First-principles data

[PBEsol] GaTi2C MAX phase (P63/mmc), Hf-on-Ti substitution (HfTi), 1 out of 16: mean density of states in a window of roughly ±0.4 eV centred on EF = 0.379 states/eV per atom